Simulation summary

Cu_Si in 4H-SiC (4H polytype, charge -1, spin 1, on the hexagonal site of Si, about C3v symmetry, nucleus: C with 4 Si at 1.88 to 1.90 Å, 4.76 Å from the atom with the most spin, mean of 6 alike) was studied in DD-PBE0 on HSE06 geometries (remark: not fully relaxed), where its isotropic ¹³C hyperfine coupling constant equals 5.56 MHz, its dipolar ¹³C hyperfine coupling constant T (A∥ = a_iso + 2T) equals 1.99 MHz and its spin-up minus spin-down electron count in the atom's Voronoi cell equals 0.035 electrons.